copper at the Σ7 (0001) twist grain boundary in hexagonal close-packed ruthenium, 1 solute atom per 1.33 nm² by DFT (PBEsol) (remark: the same calculation in r2SCAN missed its lab check) → E_seg at the most favorable segregation site, relative to a substitutional site in bulk Ru (negative if bound) -0.58 eV